Calculated properties

PBEsol run on cubic Hg3 Rh4 Sn1 (Im-3m, cubic) finished: ω_log = 10.3 meV, product λ⟨ω²⟩ of EPC constant and mean square phonon frequency = 18 meV²
r2SCAN+rVV10 run on tetragonal In1 K1 Mg2 P1 (P4/nmm, tetragonal) finished: ρ = 3.28 g/cm^3, energy above the convex hull of competing phases = 87 meV atom⁻¹, cohesive energy per atom = 2.62 eV per atom, D(EF) = 0.23 per eV per atom
r2SCAN+rVV10 run on monoclinic Cs1 Na1 S4 Sb2 (P2/c, monoclinic) finished: incompressibility = 21 GPa
r2SCAN+rVV10 run on half-Heusler MgCuSb finished: ρ = 5.95 g/cm^3, energy above the convex hull of competing phases = -55 meV atom⁻¹, cohesive energy per atom = 3.24 eV per atom, D(EF) = 0.11 per eV per atom